{"compound": "Sr3Si2As4", "space_group": "#15", "system": "Te_As, 8f site at (0.24, 0.43, 0.25), most favorable growth conditions for the defect", "method": "r2SCAN+rVV10 with HSE06 band edges", "formation energy with the Fermi level at midgap [eV]": 0.80}